DFT results

| Crystal | Space group | System | Functional | Remark | Density of states within about 0.4 eV of the Fermi level [states/eV per atom] |
|---|---|---|---|---|---|
| ScPdGa4 | P2_1/m | lead substitutional on gallium (10-fold site), substitution level 1/16 | DFT-HSE06 | - | 0.247 |
| Ba2CuGeSi2 | Fmmm | neutral Si vacancy, 24-atom cell | HISS | - | 0.306 |
| Ca3Sc3ZnS8 | R-3m | phosphorus substitutional on sulfur (6-fold site), substitution level 1/16 | DFT-PBEsol | - | 0.154 |
| Sc4Pd2AgIn | R-3m | neutral scandium on the indium site, periodic cell with 32 atoms | DFT-HSE06 | doubtful: the average over energy may be far from the value at the Fermi level itself, and can even change the other way | 0.527 |
| NbMo2ReS8 | Pmm2 | nitrogen substitutional on sulfur (next to 1 Mo and 2 Nb), substitution level 1/16 | HSE06+D3(BJ) | - | 0.172 |
| TaCoNiSi3 | R3m | aluminum substitutional on silicon (next to 3 Co and 1 Ni), substitution level 1/12 | r2SCAN+SOC | - | 0.187 |
| Hf6NiTe2 | P31m | phosphorus substitutional on tellurium, substitution level 1/6 | DFT-HSE06 | - | 0.461 |
| PtCuAl2 | Fm-3m | - | DFT (LDA) | - | 0.212 |
| Ti3Hf2C2N3 | Imm2 | - | DFT-PBEsol | - | 0.338 |
| CaRh3O4 | Pm-3n | neutral rhodium vacancy defect, periodic cell with 32 atoms | DFT-PBEsol | doubtful: the average over energy may be far from the value at the Fermi level itself, and can even change the other way | 0.801 |
| CaCu2Sb2O4Se2 | I4/mmm | neutral Se interstitial, 44-atom cell | rVV10 | doubtful: it relaxed to a cell whose proportions differ from the given one's by over 8% | 0.329 |
| Ti3NbGe5Si3 | P2 | neutral titanium vacancy defect (next to 5 Ge, 2 Nb, 5 Si and 2 Ti), periodic cell with 36 atoms | DFT-PBEsol | - | 0.400 |